Relaxed structures from a DFT study of the aqueous cleavage of the Si-Si bond of SiH(OSiH3)2-SiH3 (a cluster model of silicon's native oxide) by HF2⁻ with NH4⁺; 3 further explicit waters, its parts already together

They can include metastable forms and fragments. Learned potentials proposed many of the starting structures.

The reactants' complex (2 F, 21 H, 1 N, 5 O and 4 Si atoms, singlet), relaxed in B3LYP-D4 in a continuum of water:
33
pbc="F F F"
Si -1.867 -2.091 -0.053
O -0.313 -1.562 -0.31
Si 1.155 -1.46 0.442
O 1.055 -0.364 1.667
Si 0.56 -0.138 3.232
Si 1.787 -3.565 1.276
F 1.46 1.9 -2.4
F 1.344 3.729 -3.853
N 0.957 2.341 0.193
O -2.652 1.175 -1.896
O -1.79 1.938 0.577
O -0.352 0.01 -2.771
H -2.577 -1.122 0.813
H -2.526 -2.187 -1.373
H -1.824 -3.418 0.606
H 2.083 -0.892 -0.558
H -0.921 -0.147 3.285
H 1.08 1.174 3.674
H 1.101 -1.225 4.082
H 1.807 -4.561 0.173
H 0.819 -4.008 2.312
H 3.141 -3.483 1.884
H 1.396 2.93 -3.219
H 1.479 1.669 0.766
H 1.222 3.292 0.467
H 1.181 2.188 -0.825
H -0.07 2.196 0.358
H -1.831 0.781 -2.292
H -2.872 1.931 -2.461
H -2.004 1.207 1.177
H -2.144 1.658 -0.306
H -0.237 -0.595 -2.016
H 0.351 0.698 -2.652

The products' complex (2 F, 21 H, 1 N, 5 O and 4 Si atoms, singlet), relaxed in B3LYP-D4 in a continuum of water:
33
pbc="F F F"
Si -0.975 -2.226 2.389
O -0.147 -0.879 1.898
Si 1.375 -0.684 1.217
O 1.407 -0.6 -0.459
Si 1.937 -1.66 -1.614
Si -2.712 -1.659 -1.227
F 1.624 -2.408 1.18
F 1.167 1.045 1.3
N -1.644 1.47 1.156
O 0.838 3.471 -2.04
O -0.607 1.196 -1.411
O 2.591 2.942 -0.003
H -2.263 -1.736 2.936
H -1.254 -3.142 1.258
H -0.239 -2.952 3.45
H 2.6 -0.547 2.029
H 1.113 -2.888 -1.672
H 1.829 -0.948 -2.909
H 3.353 -2.027 -1.373
H -3.441 -2.951 -1.155
H -2.915 -0.921 0.042
H -3.247 -0.859 -2.356
H -1.271 -1.919 -1.432
H -1.176 0.665 1.615
H -2.662 1.374 1.217
H -1.355 2.34 1.614
H -1.332 1.473 0.15
H 1.509 3.355 -1.321
H 0.383 4.3 -1.829
H 0.109 0.588 -1.133
H -0.139 2.024 -1.674
H 2.125 2.219 0.473
H 3.417 2.544 -0.316

An intermediate (2 F, 21 H, 1 N, 5 O and 4 Si atoms, singlet), relaxed in B3LYP-D4 in a continuum of water:
33
pbc="F F F"
Si 2.157 1.116 -1.508
O 1.514 0.34 -0.193
Si 0.832 -1.208 -0.069
O 0.07 -1.043 -1.726
Si 0.126 -2.105 -2.976
Si -1.327 -1.429 0.832
F 1.584 -1.406 1.535
F -1.471 2.885 -0.062
N -1.7 1.047 -2.132
O 1.17 -0.712 4.09
O -0.64 1.273 3.692
O 0.285 2.23 1.391
H 3.081 2.149 -0.984
H 2.907 0.164 -2.361
H 1.111 1.785 -2.317
H 1.667 -2.345 -0.545
H 1.508 -2.26 -3.5
H -0.745 -1.58 -4.059
H -0.368 -3.449 -2.575
H -1.987 -2.623 0.229
H -2.172 -0.255 0.468
H -1.407 -1.586 2.31
H -0.076 1.854 2.248
H -1.493 1.503 -3.027
H -2.656 0.678 -2.161
H -1.623 1.745 -1.362
H -1.023 0.257 -1.973
H 0.824 -1.493 4.549
H 1.321 -1.007 3.163
H -1.516 0.873 3.581
H -0.034 0.514 3.899
H 0.773 1.501 0.94
H -0.692 2.588 0.603

An intermediate (2 F, 21 H, 1 N, 5 O and 4 Si atoms, singlet), relaxed in B3LYP-D4 in a continuum of water:
33
pbc="F F F"
Si 1.641 -0.22 2.815
O 0.32 -0.027 1.811
Si -0.69 -0.888 0.867
O -0.622 -2.461 1.195
Si -0.002 -3.982 0.994
Si 2.728 -1.103 -0.905
F -2.039 3.384 0.486
F -2.175 -0.395 1.274
N -3.222 1.491 -1.194
O 0.223 2.643 0.69
O 1.155 1.704 -1.632
O -1.133 0.914 -2.937
H 1.803 -1.651 3.15
H 2.839 0.306 2.13
H 1.368 0.568 4.038
H -0.534 -0.575 -0.548
H -1.044 -4.934 1.442
H 1.213 -4.136 1.823
H 0.313 -4.21 -0.433
H 2.747 -2.277 -1.882
H 4.159 -1.263 -0.398
H 2.056 -1.855 0.244
H 1.756 2.286 -2.125
H -2.457 1.253 -1.879
H -2.869 2.209 -0.53
H -4.037 1.857 -1.697
H -3.5 0.652 -0.673
H 0.59 2.35 -0.195
H 0.234 1.833 1.236
H -1.049 3.061 0.571
H 1.701 0.864 -1.434
H -0.288 1.22 -2.521
H -1.185 1.381 -3.784
